Task: estimate the transition-state theory with Eckart tunneling on ωB97M-V//ωB97X-D3(BJ) result for the protonolysis reaction SiH₂ClF(g) + HF(g) → SiH₂F₂(g) + HCl(g) (remark: this method missed its lab check on rates).
Answer: log10 of the high-pressure-limit rate constant (cm³ molecule⁻¹ s⁻¹) at 100 °C -25.8, log10 of the high-pressure-limit rate constant (cm³ molecule⁻¹ s⁻¹) at 200 °C -23.1, log10 of the high-pressure-limit rate constant (cm³ molecule⁻¹ s⁻¹) at 300 °C -21.3 and log10 of the high-pressure-limit rate constant (cm³ molecule⁻¹ s⁻¹) at 400 °C -20.0

Task: estimate the transition-state theory with Eckart tunneling on r2SCAN-D4//ωB97X-D3(BJ) result for the gas-phase ligand exchange Ru(CH3)Cp(CO)2 + AlCl3 → Ru(CH3)Cl(CO)2 + AlCpCl2 (remark: not checked against measurements; in ωB97M-V at 300 °C it's limited by the products' separation, so only an upper bound; a lower saddle may exist).
Answer: log10 of the high-pressure-limit rate constant (cm³ molecule⁻¹ s⁻¹) at 100 °C -28.4, log10 of the high-pressure-limit rate constant (cm³ molecule⁻¹ s⁻¹) at 200 °C -23.9, log10 of the high-pressure-limit rate constant (cm³ molecule⁻¹ s⁻¹) at 300 °C -20.9 and log10 of the high-pressure-limit rate constant (cm³ molecule⁻¹ s⁻¹) at 400 °C -19.0

Task: estimate the transition-state theory with Eckart tunneling on PBE0-D3(BJ)//ωB97X-D3(BJ) result for the gas-phase ligand exchange Ni(EtCp)2 + Al(CH3)3 → Ni(EtCp)(CH3) + Al(EtCp)(CH3)2 (remark: not checked against measurements).
Answer: log10 of the high-pressure-limit rate constant (cm³ molecule⁻¹ s⁻¹) at 100 °C -22.9, log10 of the high-pressure-limit rate constant (cm³ molecule⁻¹ s⁻¹) at 200 °C -19.9, log10 of the high-pressure-limit rate constant (cm³ molecule⁻¹ s⁻¹) at 300 °C -18.6 and log10 of the high-pressure-limit rate constant (cm³ molecule⁻¹ s⁻¹) at 400 °C -18.1

Task: estimate the transition-state theory with Eckart tunneling on CCSD(T)//ωB97X-D3(BJ) result for the gas-phase protolysis In(CH3)3 + CH3CH(CH3)OH → In(CH3CH(CH3)O)(CH3)2 + CH4 (remark: the same calculation in ωB97M-V missed its lab check on rates; its basis overbinds saddles with such heavy atoms, so the barrier is probably too low).
Answer: log10 of the high-pressure-limit rate constant (cm³ molecule⁻¹ s⁻¹) at 100 °C -18.7, log10 of the high-pressure-limit rate constant (cm³ molecule⁻¹ s⁻¹) at 200 °C -18.1, log10 of the high-pressure-limit rate constant (cm³ molecule⁻¹ s⁻¹) at 300 °C -17.7 and log10 of the high-pressure-limit rate constant (cm³ molecule⁻¹ s⁻¹) at 400 °C -17.3

Task: estimate the transition-state theory with Eckart tunneling on CCSD(T)//ωB97X-D3(BJ) result for the protonolysis reaction Ti(OH)Br₃(g) + H₂O(g) → Ti(OH)₂Br₂(g) + HBr(g) (remark: the same calculation in ωB97M-V missed its lab check on rates; its basis overbinds saddles with such heavy atoms, so the barrier is probably too low).
Answer: log10 of the high-pressure-limit rate constant (cm³ molecule⁻¹ s⁻¹) at 100 °C -19.7, log10 of the high-pressure-limit rate constant (cm³ molecule⁻¹ s⁻¹) at 200 °C -18.4, log10 of the high-pressure-limit rate constant (cm³ molecule⁻¹ s⁻¹) at 300 °C -17.5 and log10 of the high-pressure-limit rate constant (cm³ molecule⁻¹ s⁻¹) at 400 °C -16.9

Task: estimate the transition-state theory with Eckart tunneling on PW6B95-D3(BJ)//ωB97X-D3(BJ) result for the gas-phase protolysis Ga(C2H5)3 + CH3CH2OH → Ga(CH3CH2O)(C2H5)2 + C2H6 (remark: the same calculation in ωB97M-V missed its lab check on rates).
Answer: log10 of the high-pressure-limit rate constant (cm³ molecule⁻¹ s⁻¹) at 100 °C -19.3, log10 of the high-pressure-limit rate constant (cm³ molecule⁻¹ s⁻¹) at 200 °C -18.5, log10 of the high-pressure-limit rate constant (cm³ molecule⁻¹ s⁻¹) at 300 °C -17.9 and log10 of the high-pressure-limit rate constant (cm³ molecule⁻¹ s⁻¹) at 400 °C -17.5

Task: estimate the transition-state theory with Eckart tunneling on PW6B95-D3(BJ)//ωB97X-D3(BJ) result for the gas-phase ligand exchange MoO₂Br₂ + CH₃C(O)OH → MoO₂(CH₃C(O)O)Br + HBr (remark: the same calculation in ωB97M-V missed its lab check on rates).
Answer: log10 of the high-pressure-limit rate constant (cm³ molecule⁻¹ s⁻¹) at 100 °C -20.1, log10 of the high-pressure-limit rate constant (cm³ molecule⁻¹ s⁻¹) at 200 °C -19.1, log10 of the high-pressure-limit rate constant (cm³ molecule⁻¹ s⁻¹) at 300 °C -18.3 and log10 of the high-pressure-limit rate constant (cm³ molecule⁻¹ s⁻¹) at 400 °C -17.8

Q: What does transition-state theory with Eckart tunneling on PW6B95-D3(BJ)//ωB97X-D3(BJ) (ωB97X-V for some structures) give for the gas-phase addition MoOCl3 + Si2H6 → Mo(SiH3O)(SiH3)Cl3 (remark: not checked against measurements; may be far slower at low pressure)?
A: The log10 of the high-pressure-limit rate constant (cm³ molecule⁻¹ s⁻¹) at 100 °C is -25.0, the log10 of the high-pressure-limit rate constant (cm³ molecule⁻¹ s⁻¹) at 200 °C is -23.0, the log10 of the high-pressure-limit rate constant (cm³ molecule⁻¹ s⁻¹) at 300 °C is -21.6 and the log10 of the high-pressure-limit rate constant (cm³ molecule⁻¹ s⁻¹) at 400 °C is -20.6.

Task: estimate the transition-state theory with Eckart tunneling on PW6B95-D3(BJ)//ωB97X-D3(BJ) result for the gas-phase protolysis SiBr3F + HF → SiBr2F2 + HBr (remark: the same calculation in ωB97M-V missed its lab check on rates).
Answer: log10 of the high-pressure-limit rate constant (cm³ molecule⁻¹ s⁻¹) at 100 °C -28.4, log10 of the high-pressure-limit rate constant (cm³ molecule⁻¹ s⁻¹) at 200 °C -25.2, log10 of the high-pressure-limit rate constant (cm³ molecule⁻¹ s⁻¹) at 300 °C -23.1 and log10 of the high-pressure-limit rate constant (cm³ molecule⁻¹ s⁻¹) at 400 °C -21.6

Q: What does transition-state theory with Eckart tunneling on PW6B95-D3(BJ)//ωB97X-D3(BJ) give for the protonolysis reaction ZrCl₃F(g) + HF(g) → ZrCl₂F₂(g) + HCl(g) (remark: the same calculation in ωB97M-V missed its lab check on rates)?
A: The log10 of the high-pressure-limit rate constant (cm³ molecule⁻¹ s⁻¹) at 100 °C is -13.5, the log10 of the high-pressure-limit rate constant (cm³ molecule⁻¹ s⁻¹) at 200 °C is -13.4, the log10 of the high-pressure-limit rate constant (cm³ molecule⁻¹ s⁻¹) at 300 °C is -13.3 and the log10 of the high-pressure-limit rate constant (cm³ molecule⁻¹ s⁻¹) at 400 °C is -13.2.

Task: estimate the transition-state theory with Eckart tunneling on PW6B95-D3(BJ)//ωB97X-D3(BJ) result for the gas-phase abstraction NbH3Cp2 + CH3 → NbH2Cp2 + CH4 (remark: not checked against measurements).
Answer: log10 of the high-pressure-limit rate constant (cm³ molecule⁻¹ s⁻¹) at 100 °C -12.9, log10 of the high-pressure-limit rate constant (cm³ molecule⁻¹ s⁻¹) at 200 °C -12.9, log10 of the high-pressure-limit rate constant (cm³ molecule⁻¹ s⁻¹) at 300 °C -12.8 and log10 of the high-pressure-limit rate constant (cm³ molecule⁻¹ s⁻¹) at 400 °C -12.7

Q: What does transition-state theory with Eckart tunneling on r2SCAN-D4//ωB97X-D3(BJ) give for gas-phase ligand exchange between VCl₄ and Al(C₂H₅)₃ to form V(C₂H₅)Cl₃ and Al(C₂H₅)₂Cl (remark: not checked against measurements; part of the path wasn't followed, so the barrier may be higher; overstated, as the saddle lies below the reactants)?
A: The log10 of the high-pressure-limit rate constant (cm³ molecule⁻¹ s⁻¹) at 100 °C is -12.5, the log10 of the high-pressure-limit rate constant (cm³ molecule⁻¹ s⁻¹) at 200 °C is -13.1, the log10 of the high-pressure-limit rate constant (cm³ molecule⁻¹ s⁻¹) at 300 °C is -13.4 and the log10 of the high-pressure-limit rate constant (cm³ molecule⁻¹ s⁻¹) at 400 °C is -13.7.

Q: What does transition-state theory with Eckart tunneling on PBE0-D3(BJ)//ωB97X-D3(BJ) give for the gas-phase oxidative addition WCp2 + PH3 → WH(PH2)Cp2 (remark: the same calculation in ωB97M-V missed its lab check on rates; needs a change of spin, so may be far slower; may be far slower at low pressure; a path in another spin may be far faster; strong spin-orbit coupling is left out)?
A: The log10 of the high-pressure-limit rate constant (cm³ molecule⁻¹ s⁻¹) for the triplet pathway at 100 °C is -25.7, the log10 of the high-pressure-limit rate constant (cm³ molecule⁻¹ s⁻¹) for the triplet pathway at 200 °C is -22.9, the log10 of the high-pressure-limit rate constant (cm³ molecule⁻¹ s⁻¹) for the triplet pathway at 300 °C is -21.1 and the log10 of the high-pressure-limit rate constant (cm³ molecule⁻¹ s⁻¹) for the triplet pathway at 400 °C is -19.8.

Task: estimate the transition-state theory with Eckart tunneling on PBE0-D3(BJ)//ωB97X-D3(BJ) result for the gas-phase abstraction Ti(CH3)2Cp2 + H → Ti(CH2)(CH3)Cp2 + H2 (remark: not checked against measurements).
Answer: log10 of the high-pressure-limit rate constant (cm³ molecule⁻¹ s⁻¹) at 100 °C -11.8, log10 of the high-pressure-limit rate constant (cm³ molecule⁻¹ s⁻¹) at 200 °C -11.5, log10 of the high-pressure-limit rate constant (cm³ molecule⁻¹ s⁻¹) at 300 °C -11.4 and log10 of the high-pressure-limit rate constant (cm³ molecule⁻¹ s⁻¹) at 400 °C -11.2

Task: estimate the transition-state theory with Eckart tunneling on PBE0-D3(BJ)//ωB97X-D3(BJ) result for the gas-phase abstraction reaction of AlH(CH₃)₂ with CF₃ to give AlH(CH₂)(CH₃) and CHF₃.
Answer: log10 of the high-pressure-limit rate constant (cm³ molecule⁻¹ s⁻¹) at 100 °C -17.3, log10 of the high-pressure-limit rate constant (cm³ molecule⁻¹ s⁻¹) at 200 °C -16.8, log10 of the high-pressure-limit rate constant (cm³ molecule⁻¹ s⁻¹) at 300 °C -16.3 and log10 of the high-pressure-limit rate constant (cm³ molecule⁻¹ s⁻¹) at 400 °C -16.0

Q: What does transition-state theory with Eckart tunneling on CCSD(T)//ωB97X-D3(BJ) give for gas-phase ligand exchange between SiF₄ and SiCl(CH₃)₃ to form SiClF₃ and SiF(CH₃)₃ (remark: not checked against measurements)?
A: The log10 of the high-pressure-limit rate constant (cm³ molecule⁻¹ s⁻¹) at 100 °C is -38.7, the log10 of the high-pressure-limit rate constant (cm³ molecule⁻¹ s⁻¹) at 200 °C is -33.6, the log10 of the high-pressure-limit rate constant (cm³ molecule⁻¹ s⁻¹) at 300 °C is -30.2 and the log10 of the high-pressure-limit rate constant (cm³ molecule⁻¹ s⁻¹) at 400 °C is -27.8.

Q: What does transition-state theory with Eckart tunneling on r2SCAN-D4//ωB97X-D3(BJ) give for the protonolysis reaction InH₂Cl(g) + H₂(g) → InH₃(g) + HCl(g) (remark: the same calculation in ωB97M-V missed its lab check on rates)?
A: The log10 of the high-pressure-limit rate constant (cm³ molecule⁻¹ s⁻¹) at 100 °C is -26.9, the log10 of the high-pressure-limit rate constant (cm³ molecule⁻¹ s⁻¹) at 200 °C is -23.6, the log10 of the high-pressure-limit rate constant (cm³ molecule⁻¹ s⁻¹) at 300 °C is -21.5 and the log10 of the high-pressure-limit rate constant (cm³ molecule⁻¹ s⁻¹) at 400 °C is -20.0.

Q: What does transition-state theory with Eckart tunneling on PBE0-D3(BJ)//ωB97X-D3(BJ) give for the gas-phase protolysis Zr(CH3O)2Cl2 + CH3OH → Zr(CH3O)3Cl + HCl (remark: the same calculation in ωB97M-V missed its lab check on rates)?
A: The log10 of the high-pressure-limit rate constant (cm³ molecule⁻¹ s⁻¹) at 100 °C is -16.2, the log10 of the high-pressure-limit rate constant (cm³ molecule⁻¹ s⁻¹) at 200 °C is -15.9, the log10 of the high-pressure-limit rate constant (cm³ molecule⁻¹ s⁻¹) at 300 °C is -15.6 and the log10 of the high-pressure-limit rate constant (cm³ molecule⁻¹ s⁻¹) at 400 °C is -15.5.

Q: What does transition-state theory with Eckart tunneling on ωB97M-V//ωB97X-D3(BJ) give for the protonolysis reaction In(CH₃)₃(g) + PH₃(g) → In(CH₃)₂(PH₂)(g) + CH₄(g) (remark: this method missed its lab check on rates)?
A: The log10 of the high-pressure-limit rate constant (cm³ molecule⁻¹ s⁻¹) at 100 °C is -30.0, the log10 of the high-pressure-limit rate constant (cm³ molecule⁻¹ s⁻¹) at 200 °C is -26.7, the log10 of the high-pressure-limit rate constant (cm³ molecule⁻¹ s⁻¹) at 300 °C is -24.4 and the log10 of the high-pressure-limit rate constant (cm³ molecule⁻¹ s⁻¹) at 400 °C is -22.8.

Task: estimate the transition-state theory with Eckart tunneling on r2SCAN-D4//ωB97X-D3(BJ) result for the gas-phase ligand exchange SiH3N(CH3)2 + Si(CH3)3(N(CH3)2) → SiH2(N(CH3)2)2 + SiH(CH3)3 (remark: not checked against measurements; part of the path wasn't followed, so the barrier may be higher).
Answer: log10 of the high-pressure-limit rate constant (cm³ molecule⁻¹ s⁻¹) at 100 °C -31.8, log10 of the high-pressure-limit rate constant (cm³ molecule⁻¹ s⁻¹) at 200 °C -28.7, log10 of the high-pressure-limit rate constant (cm³ molecule⁻¹ s⁻¹) at 300 °C -26.7 and log10 of the high-pressure-limit rate constant (cm³ molecule⁻¹ s⁻¹) at 400 °C -25.2

Task: estimate the transition-state theory with Eckart tunneling on PBE0-D3(BJ)//ωB97X-D3(BJ) result for the gas-phase ligand exchange NbCp(CO)4 + AlH3 → NbH(CO)4 + AlH2Cp (remark: not checked against measurements; in ωB97M-V at 300 °C it's limited by the products' separation, so only an upper bound).
Answer: log10 of the high-pressure-limit rate constant (cm³ molecule⁻¹ s⁻¹) at 100 °C -37.6, log10 of the high-pressure-limit rate constant (cm³ molecule⁻¹ s⁻¹) at 200 °C -31.1, log10 of the high-pressure-limit rate constant (cm³ molecule⁻¹ s⁻¹) at 300 °C -26.8 and log10 of the high-pressure-limit rate constant (cm³ molecule⁻¹ s⁻¹) at 400 °C -23.7

Q: What does transition-state theory with Eckart tunneling on PW6B95-D3(BJ)//ωB97X-D3(BJ) give for the gas-phase protolysis NbH3Cp2 + HI → NbH3CpI + CpH (remark: the same calculation in ωB97M-V missed its lab check on rates; one step's saddle wasn't found in DFT)?
A: The log10 of the high-pressure-limit rate constant (cm³ molecule⁻¹ s⁻¹) at 100 °C is -31.7, the log10 of the high-pressure-limit rate constant (cm³ molecule⁻¹ s⁻¹) at 200 °C is -27.7, the log10 of the high-pressure-limit rate constant (cm³ molecule⁻¹ s⁻¹) at 300 °C is -25.1 and the log10 of the high-pressure-limit rate constant (cm³ molecule⁻¹ s⁻¹) at 400 °C is -23.3.

Task: estimate the transition-state theory with Eckart tunneling on PW6B95-D3(BJ)//ωB97X-D3(BJ) result for the protolytic cleavage of a ligand from RhCl₃ by HN(CH₃)₂ yielding Rh(N(CH₃)₂)Cl₂ and HCl in the gas phase (remark: the same calculation in ωB97M-V missed its lab check on rates; a ground state's spin is unsure; needs a change of spin, so may be far slower; overstated, as the saddle lies below the reactants; the pair may be trapped as a complex).
Answer: log10(k_∞/cm³ molecule⁻¹ s⁻¹) at 100 °C on the singlet surface -9.7, log10(k_∞/cm³ molecule⁻¹ s⁻¹) at 200 °C on the singlet surface -10.4, log10(k_∞/cm³ molecule⁻¹ s⁻¹) at 300 °C on the singlet surface -11.0 and log10(k_∞/cm³ molecule⁻¹ s⁻¹) at 400 °C on the singlet surface -11.4

Task: estimate the transition-state theory with Eckart tunneling on PW6B95-D3(BJ)//ωB97X-D3(BJ) result for the gas-phase oxidative addition of SiH₂Cl₂ to the ruthenium complex Ru(cod)(CO)₂, yielding RuH(SiHCl₂)(cod)(CO)₂ (cod: 1,5-cyclooctadiene) (remark: the same calculation in ωB97M-V missed its lab check on rates; overstated, as the saddle lies below the reactants; may be far slower at low pressure).
Answer: log10 of the high-pressure-limit rate constant (cm³ molecule⁻¹ s⁻¹) at 100 °C -12.2, log10 of the high-pressure-limit rate constant (cm³ molecule⁻¹ s⁻¹) at 200 °C -12.9, log10 of the high-pressure-limit rate constant (cm³ molecule⁻¹ s⁻¹) at 300 °C -13.3 and log10 of the high-pressure-limit rate constant (cm³ molecule⁻¹ s⁻¹) at 400 °C -13.6

Task: estimate the transition-state theory with Eckart tunneling on PBE0-D3(BJ)//ωB97X-D3(BJ) result for the gas-phase protolysis Mo((CH3)3CN)2(N(CH3)2)2 + N2H4 → Mo((CH3)3CN)2(N(CH3)2)(NH2NH) + HN(CH3)2 (remark: the same calculation in ωB97M-V missed its lab check on rates).
Answer: log10 of the high-pressure-limit rate constant (cm³ molecule⁻¹ s⁻¹) at 100 °C -21.2, log10 of the high-pressure-limit rate constant (cm³ molecule⁻¹ s⁻¹) at 200 °C -20.1, log10 of the high-pressure-limit rate constant (cm³ molecule⁻¹ s⁻¹) at 300 °C -19.3 and log10 of the high-pressure-limit rate constant (cm³ molecule⁻¹ s⁻¹) at 400 °C -18.7

Task: estimate the transition-state theory with Eckart tunneling on r2SCAN-D4//ωB97X-D3(BJ) result for Cl + RhH(PF₃)₄ → HCl + Rh(PF₃)₄ (abstraction, gas phase) (remark: not checked against measurements; in ωB97M-V at 300 °C it's limited by collisions, so only an upper bound; overstated, as the saddle lies below the reactants).
Answer: log10 of the high-pressure-limit rate constant (cm³ molecule⁻¹ s⁻¹) at 100 °C -9.4, log10 of the high-pressure-limit rate constant (cm³ molecule⁻¹ s⁻¹) at 200 °C -9.4, log10 of the high-pressure-limit rate constant (cm³ molecule⁻¹ s⁻¹) at 300 °C -9.3 and log10 of the high-pressure-limit rate constant (cm³ molecule⁻¹ s⁻¹) at 400 °C -9.3

Task: estimate the transition-state theory with Eckart tunneling on CCSD(T)//ωB97X-D3(BJ) result for the protolytic cleavage of a ligand from Ti(CH₃)Cl₃ by HN(CH₃)₂ yielding Ti(N(CH₃)₂)Cl₃ and CH₄ in the gas phase (remark: the same calculation in ωB97M-V missed its lab check on rates; its basis overbinds saddles with such heavy atoms, so the barrier is probably too low).
Answer: log10 of the high-pressure-limit rate constant (cm³ molecule⁻¹ s⁻¹) at 100 °C -21.2, log10 of the high-pressure-limit rate constant (cm³ molecule⁻¹ s⁻¹) at 200 °C -20.1, log10 of the high-pressure-limit rate constant (cm³ molecule⁻¹ s⁻¹) at 300 °C -19.2 and log10 of the high-pressure-limit rate constant (cm³ molecule⁻¹ s⁻¹) at 400 °C -18.5

Q: What does transition-state theory with Eckart tunneling on PBE0-D3(BJ)//ωB97X-D3(BJ) give for the protonolysis reaction GaF₃(g) + PH₃(g) → Ga(PH₂)F₂(g) + HF(g) (remark: the same calculation in ωB97M-V missed its lab check on rates)?
A: The log10 of the high-pressure-limit rate constant (cm³ molecule⁻¹ s⁻¹) at 100 °C is -16.2, the log10 of the high-pressure-limit rate constant (cm³ molecule⁻¹ s⁻¹) at 200 °C is -15.6, the log10 of the high-pressure-limit rate constant (cm³ molecule⁻¹ s⁻¹) at 300 °C is -15.1 and the log10 of the high-pressure-limit rate constant (cm³ molecule⁻¹ s⁻¹) at 400 °C is -14.7.

Q: What does transition-state theory with Eckart tunneling on CCSD(T)//ωB97X-D3(BJ) give for the gas-phase oxidative addition of HBr to RhCl(CO)₂ to form RhHBrCl(CO)₂ (remark: the same calculation in ωB97M-V missed its lab check on rates; overstated, as the saddle lies below the reactants; may be far slower at low pressure; its basis overbinds saddles with such heavy atoms, so the barrier is probably too low)?
A: The log10 of the high-pressure-limit rate constant (cm³ molecule⁻¹ s⁻¹) at 100 °C is -9.6, the log10 of the high-pressure-limit rate constant (cm³ molecule⁻¹ s⁻¹) at 200 °C is -9.8, the log10 of the high-pressure-limit rate constant (cm³ molecule⁻¹ s⁻¹) at 300 °C is -10.3 and the log10 of the high-pressure-limit rate constant (cm³ molecule⁻¹ s⁻¹) at 400 °C is -10.6.

Q: What does transition-state theory with Eckart tunneling on r2SCAN-D4//ωB97X-D3(BJ) give for the gas-phase oxidative addition CoH(PF3)3 + CH4 → CoH2(CH3)(PF3)3 (remark: the same calculation in ωB97M-V missed its lab check on rates; may be far slower at low pressure)?
A: The log10 of the high-pressure-limit rate constant (cm³ molecule⁻¹ s⁻¹) at 100 °C is -16.5, the log10 of the high-pressure-limit rate constant (cm³ molecule⁻¹ s⁻¹) at 200 °C is -15.8, the log10 of the high-pressure-limit rate constant (cm³ molecule⁻¹ s⁻¹) at 300 °C is -15.3 and the log10 of the high-pressure-limit rate constant (cm³ molecule⁻¹ s⁻¹) at 400 °C is -15.0.

Q: What does transition-state theory with Eckart tunneling on r2SCAN-D4//ωB97X-D3(BJ) give for the protolytic cleavage of a ligand from ReF₆ by HN(CH₃)₂ yielding Re(N(CH₃)₂)F₅ and HF in the gas phase (remark: the same calculation in ωB97M-V missed its lab check on rates; strong spin-orbit coupling is left out)?
A: The log10 of the high-pressure-limit rate constant (cm³ molecule⁻¹ s⁻¹) at 100 °C is -18.6, the log10 of the high-pressure-limit rate constant (cm³ molecule⁻¹ s⁻¹) at 200 °C is -17.9, the log10 of the high-pressure-limit rate constant (cm³ molecule⁻¹ s⁻¹) at 300 °C is -17.4 and the log10 of the high-pressure-limit rate constant (cm³ molecule⁻¹ s⁻¹) at 400 °C is -17.0.

Task: estimate the transition-state theory with Eckart tunneling on PBE0-D3(BJ)//ωB97X-D3(BJ) result for the gas-phase insertion Ti(N(CH3)2)2Cl2 + SiCl2 → Ti(N(CH3)2)2(SiCl3)Cl (remark: the same calculation in ωB97M-V missed its lab check on rates; overstated, as the saddle lies below the reactants; may be far slower at low pressure).
Answer: log10 of the high-pressure-limit rate constant (cm³ molecule⁻¹ s⁻¹) at 100 °C -9.8, log10 of the high-pressure-limit rate constant (cm³ molecule⁻¹ s⁻¹) at 200 °C -10.7, log10 of the high-pressure-limit rate constant (cm³ molecule⁻¹ s⁻¹) at 300 °C -11.6 and log10 of the high-pressure-limit rate constant (cm³ molecule⁻¹ s⁻¹) at 400 °C -12.2